{"compound": "zinc-blende GaAs", "space_group": "F-43m", "system": "As on Ga's site next to Zn on Ga's site, charge +1", "method": "r2SCAN", "net Bader charge of one arsenic atom located 1.4 Å from the centre of the defect [e]": -0.41, "net Bader charge of one arsenic atom located 2.0 Å from the centre of the defect [e]": 0.07, "average Bader charge of 2 As atoms 3.2 Å from the defect center (lower-valued of 2 types at that distance) [e]": -0.67, "average Bader charge of 2 As atoms 3.2 Å from the defect center (higher-valued of 2 types at that distance) [e]": -0.43, "average net Bader charge of 4 gallium atoms at a distance of 3.5 Å from the defect centre [e]": 0.66, "net Bader charge of one arsenic atom located 4.2 Å from the centre of the defect [e]": -0.67}